Computed values

1. cobalt disilicide (CoSi2) in Fm-3m, randomly distributed O interstitials, 12.1 for every 100 atomic sites of the perfect crystal: DFT-PBEsol shortest distance from O to the nearest O 2.39 Å, shortest distance from O to the nearest Co 1.83 Å, shortest distance from O to the nearest Si 1.67 Å, shortest distance from Co to the nearest Co 2.82 Å, shortest distance from Co to the nearest Si 2.09 Å, shortest distance from Si to the nearest Si 2.36 Å
2. Al3Sc in Pm-3m, randomly placed interstitial O atoms, 5.8 per 100 lattice sites: DFT-PBEsol shortest distance from O to the nearest O 2.73 Å, shortest distance from O to the nearest Sc 2.07 Å, shortest distance from O to the nearest Al 1.81 Å, shortest distance from Sc to the nearest Sc 3.89 Å, shortest distance from Sc to the nearest Al 2.75 Å, shortest distance from Al to the nearest Al 2.73 Å